First-principles data

crystal; system; functional; remark; result
Mo at the (10-11)[1-210] symmetric tilt grain boundary of hcp Ru; solute concentration at the boundary of 1 atom/0.66 nm²; r2SCAN meta-GGA; only its sign was checked against measurements; "Rice-Wang change in the work of separation per solute atom (negative if embrittling) (solute at its most stable site on either fracture surface) -0.06 eV; change in the work of separation per area (solute at its most stable site on either fracture surface) -0.01 J/m²"
Cl segregant at the coincidence interface between Rh(111) and β-Si₃N₄(0001); one impurity atom per 1.56 nm², near-coincidence match of 25:3 surface cells, in-plane rotation 30°, misfit accommodated by straining Si₃N₄ 2% and 2%; r2SCAN meta-GGA; "this method missed its lab check; an idealized interface, with no sites tried inside the Si3N4; the host has moments that may be an artifact; may not be fully relaxed; includes a transfer of charge that parted faces wouldn't have"; "Rice-Wang change in the work of separation per solute atom (negative if embrittling) (solute on the Si3N4 fracture surface) -2.46 eV; change in the work of separation per area (solute on the Si3N4 fracture surface) -0.25 J/m²"
RhAl (CsCl prototype), Σ3 (111)[1-10] symmetric tilt grain boundary, P on Rh site; solute concentration at the boundary of 1 atom/0.61 nm²; RPBE; "not checked against measurements; the fracture surfaces are metastable"; Rice-Wang change in the work of separation per solute atom (negative if embrittling) (solute at its most stable site on either fracture surface) -1.40 eV
silver segregated at the Cu(111)∥N-terminated wz-AlN(000-1) coincidence interface; one impurity atom per 0.72 nm², near-coincidence match of 13:9 surface cells, in-plane rotation 13.9°, misfit accommodated by straining AlN -2.2% and -2.2%; DFT (PBEsol); "the same calculation in r2SCAN missed its lab check; an idealized interface, with no sites tried inside the AlN; the fracture surfaces are metastable; the conductor would break within itself first; includes a transfer of charge that parted faces wouldn't have"; Rice-Wang change in the work of separation per solute atom (negative if embrittling) (solute on the AlN fracture surface) -0.36 eV
S at the Σ9 (114)[1-10] symmetric tilt grain boundary in fcc Rh; one solute atom per 1.23 nm²; RPBE; "only its sign in r2SCAN was checked against measurements; the fracture surfaces are metastable"; Rice-Wang change in the work of separation per solute atom (negative if embrittling) (solute left where the cleavage finds it) -1.83 eV
S occupying Si sites at the coincidence-lattice interface of tetragonal WSi₂(110) against Ta-terminated TaN(0001) (WC structure); one impurity atom per 0.71 nm², near-coincidence match of 4:9 surface cells, in-plane rotation 0.2°, misfit accommodated by straining TaN 3.1% and 2.3%; DFT (PBEsol); "the same calculation in r2SCAN missed its lab check; an idealized interface, with no sites tried inside the TaN; the conductor would break within itself first"; Rice-Wang change in the work of separation per solute atom (negative if embrittling) (solute on the TaN fracture surface) -3.07 eV
interstitial N at the metastable form of the coincidence interface of Si-terminated NiSi2(111) with N-terminated TiN(111); one impurity atom per 0.88 nm², near-coincidence match of 7:12 surface cells, in-plane rotation 10.9°, misfit accommodated by straining TiN -2.8% and -2.8%; r2SCAN meta-GGA; "this method missed its lab check; an idealized interface, with no sites tried inside the TiN; the clean interface may be only metastable; the conductor would break within itself first; the fracture surfaces are metastable"; "Rice-Wang change in the work of separation per solute atom (negative if embrittling) (solute on the NiSi2 fracture surface) -0.26 eV; change in the work of separation per area (solute on the NiSi2 fracture surface) -0.05 J/m²"
Ti impurity at the coincidence-matched Ru(0001)/Ta(110) (bcc) heterointerface; solute coverage 1 atom per 0.76 nm², 6:5 coincidence cell, 19.5° rotation, Ta strained 0.2% and -1.8%; RPBE; "the same calculation in r2SCAN missed its lab check; an idealized interface, with no sites tried inside the Ta; the conductor would break within itself first"; Rice-Wang change in the work of separation per solute atom (negative if embrittling) (solute on the Ru fracture surface) -0.21 eV